Computed values

* Na2MgSn in P63/mmc, +1.5% biaxial strain in the (0001) plane: PBEsol lowest q = 0 optical phonon frequency ν_opt (minus sign if imaginary) 47.54 cm⁻¹
* Mg3Na2P2S in P4/mmm, (001) in-plane biaxial strain of -1.6%: PBEsol lowest q = 0 optical phonon frequency ν_opt (minus sign if imaginary) 91.25 cm⁻¹
* wurtzite indium monoantimonide in P63mc: PET-MAD-S 1.6+D3(BJ) (machine-learned potential) lowest q = 0 optical phonon frequency ν_opt (minus sign if imaginary) 33.20 cm⁻¹
* MnCoSn2 intermetallic in P6/mmm: MACE-MPA-0 (machine-learned potential) lowest q = 0 optical phonon frequency ν_opt (minus sign if imaginary) 67.81 cm⁻¹
* α-lithium aluminium oxide, under uniaxial strain of -1% in the [0001] direction: PBE lowest q = 0 optical phonon frequency ν_opt (minus sign if imaginary) 247.6 cm⁻¹, average electronic part of the relative permittivity 3.100
* CaMg3O8 in R-3: SevenNet-l3i5 (machine-learned potential) lowest q = 0 optical phonon frequency ν_opt (minus sign if imaginary) 150.5 cm⁻¹
* TlGaPAs in Pmm2, +1% uniaxial strain along [001]: PET-MAD-S 1.6 (machine-learned potential) lowest q = 0 optical phonon frequency ν_opt (minus sign if imaginary) 51.96 cm⁻¹
* zirconium molybdenum sulfide (ZrMoS5) in Pm: PET-OMAD-S (machine-learned potential) lowest q = 0 optical phonon frequency ν_opt (minus sign if imaginary) -94.38 cm⁻¹